Computed values

Q: What does r2SCAN+rVV10 shifted to the HSE06 gap give for SrSiAs2 [No. 15]?
A: The refractive index at long wavelengths is 3.00, the electronic permittivity is 8.97, the refractive index at 589 nm is 3.47, the birefringence at long wavelengths is 0.057, the birefringence at 589 nm is 0.113 and the onset of direct absorption at 1 per μm is 1.97 eV.

Task: estimate the r2SCAN+rVV10 shifted to the HSE06 gap result for C5H4ClGeNOS [No. 14].
Answer: refractive index at long wavelengths 1.96, electronic permittivity 3.82, refractive index at 589 nm 2.03, birefringence at long wavelengths 0.064, birefringence at 589 nm 0.071 and Abbe number 16

Q: What does r2SCAN+rVV10 shifted to the HSE06 gap give for ytterbium oxychloride [No. 166]?
A: The refractive index at long wavelengths is 1.81, the electronic permittivity is 3.26, the refractive index at 589 nm is 1.83, the birefringence at long wavelengths is 0.011, the birefringence at 589 nm is 0.011 and the Abbe number is 47.

Q: What does r2SCAN shifted to the HSE06 gap give for Na2Cu2USe4 [No. 12]?
A: The refractive index at long wavelengths is 2.57, the electronic permittivity is 6.61, the refractive index at 589 nm is 3.02, the birefringence at long wavelengths is 0.271, the birefringence at 589 nm is 0.818 and the onset of direct absorption at 1 per μm is 2.18 eV.

Task: estimate the r2SCAN shifted to the HSE06 gap + SOC result for K2UO2Se2 [No. 12].
Answer: refractive index at long wavelengths 2.17, electronic permittivity 4.72, refractive index at 589 nm 2.65, birefringence at long wavelengths 0.478, birefringence at 589 nm 1.185 and onset of direct absorption at 1 per μm 2.02 eV

Q: What does r2SCAN+rVV10 shifted to the HSE06 gap give for RhPCl2 [P3m1]?
A: The refractive index at long wavelengths is 2.58, the electronic permittivity is 6.66, the refractive index at 589 nm is 2.78, the birefringence at long wavelengths is 0.172, the birefringence at 589 nm is 0.275 and the Abbe number is 9.5.

Task: estimate the r2SCAN shifted to the HSE06 gap result for Zr2Pt2SnGe [No. 6].
Answer: refractive index at long wavelengths 3.91, electronic permittivity 15.3, refractive index at 589 nm 5.06, birefringence at long wavelengths 0.002, birefringence at 589 nm 0.014 and onset of direct absorption at 1 per μm 2.12 eV

Q: What does r2SCAN+U shifted to the HSE06 gap give for CaV2O4 [No. 11]?
A: The refractive index at long wavelengths is 2.09, the electronic permittivity is 4.35, the refractive index at 589 nm is 2.20, the birefringence at long wavelengths is 0.279, the birefringence at 589 nm is 0.451 and the onset of direct absorption at 1 per μm is 2.82 eV.

Task: estimate the r2SCAN shifted to the HSE06 gap result for CsPaO3 [No. 221].
Answer: refractive index at long wavelengths 2.02, electronic permittivity 4.07, refractive index at 589 nm 2.06, Abbe number 35, onset of direct absorption at 1 per μm 5.38 eV and computed onset above band gap 0.60 eV

Task: estimate the r2SCAN+rVV10 shifted to the HSE06 gap result for K4AgAt3 [No. 65].
Answer: refractive index at long wavelengths 1.97, electronic permittivity 3.90, refractive index at 589 nm 2.24, birefringence at long wavelengths 0.035, birefringence at 589 nm 0.253 and onset of direct absorption at 1 per μm 2.24 eV

Task: estimate the r2SCAN+rVV10 shifted to the HSE06 gap result for VAt2 [No. 164].
Answer: refractive index at long wavelengths 2.27, electronic permittivity 5.14, refractive index at 589 nm 2.36, birefringence at long wavelengths 0.086, birefringence at 589 nm 0.105 and Abbe number 18

Q: What does r2SCAN shifted to the HSE06 gap give for Zn2PdF8 [No. 12]?
A: The refractive index at long wavelengths is 1.80, the electronic permittivity is 3.23, the refractive index at 589 nm is 1.86, the birefringence at long wavelengths is 0.138, the birefringence at 589 nm is 0.164 and the Abbe number is 17.